DFT results

compound, symmetry, system, functional, remark, "E − E(R3 order, 100% unlike pairs) [meV/atom]"
GaNiSi₂O₆, R3, "ordered, space group R3, 46% unlike pairs", vdW-DF2, doubtful: it includes the strain energy of another functional's geometry, -173.5
HgMgNa₂F₆, R3, "ordered, space group R3, 50% unlike pairs", vdW-DF, doubtful: it includes the strain energy of another functional's geometry, 4.921
ZnSnGe₂O₆, R3, "ordered, space group R3, 42% unlike pairs", DFT-PBEsol, -, -175.2
SnAl₂ZnO₆, R3, "ordered, space group R3, 77% unlike pairs", DFT-HSE06, -, 4.749
NbLu₂NaO₆, R3, "ordered, space group R3, 75% unlike pairs", DFT-r2SCAN, -, -15.22
TlScK₂Cl₆, R3, "ordered, space group R3, 30% unlike pairs", DFT-r2SCAN, -, -2.965
InScNa₂Cl₆, R3, "ordered, space group R3, 25% unlike pairs", DFT-r2SCAN, doubtful: it includes the strain energy of another functional's geometry, -4.874
ZrPbAl₂O₆, R3, "ordered, space group R3, 50% unlike pairs", SevenNet-l3i5 (machine-learned potential), -, 45.68
NaLiTa2O6, R3, R3 order with 50% unlike pairs, HISS, doubtful: it includes the strain energy of another functional's geometry, 167.5
Mg2ScWO6, R3, R3 order with 12% unlike pairs, DFT-r2SCAN, -, 168.7
AlCr₂YO₆, R3, "ordered, space group R3, 12% unlike pairs", HSEsol, not the ground state; doubtful: it includes the strain energy of another functional's geometry, -3.205
VCr₂CdO₆, R3, "ordered, space group R3, 12% unlike pairs", PET-OMat-S (machine-learned potential), -, 20.16
YMg₂AsO₆, R3, "ordered, space group R3, 46% unlike pairs", DFT-r2SCAN, -, -23.66
BiLaMg₂O₆, R3, "ordered, space group R3, 25% unlike pairs", DFT-r2SCAN, -, 39.65
Cr₂MnGeS₆, R3, "ordered, space group R3, 75% unlike pairs", r2SCAN-L, doubtful: it includes the strain energy of another functional's geometry, -9.561
KScBi2O6, R3, R3 order with 50% unlike pairs, SevenNet-l3i5 (machine-learned potential), -, 3.864
In₂ScKBr₆, R3, "ordered, space group R3, 60% unlike pairs", DFT-r2SCAN, doubtful: a label or description may not fit the structure that was computed, 3.598
PbBi₂FeO₆, R3, "ordered, space group R3, 29% unlike pairs", DFT-HSE06, doubtful: it includes the strain energy of another functional's geometry, 0.847